LAK gives Nb₃B₄ (Immm, orthorhombic) (remark: not checked against measurements) a S_F, summed over both spins of 28.7 Å⁻², an average Fermi velocity of 7.35 ×10⁵ m/s and a density of states at the Fermi level of 0.271 states/(eV atom). DFT-HSE06 predicts that Pt₃Ge₂ (Cmcm, orthorhombic) (remark: not checked against measurements; the lattice has imaginary phonons at 295 K in one or more functionals) has a S_F, summed over both spins of 23.6 Å⁻², an average Fermi velocity of 8.89 ×10⁵ m/s and a density of states at the Fermi level of 0.292 states/(eV atom). TASK predicts that TiRuP (P6̄2m, hexagonal) (remark: not checked against measurements; the lattice has imaginary phonons at 295 K in one or more functionals) has a S_F, summed over both spins of 20.0 Å⁻², an average Fermi velocity of 2.25 ×10⁵ m/s and a density of states at the Fermi level of 1.01 states/(eV atom).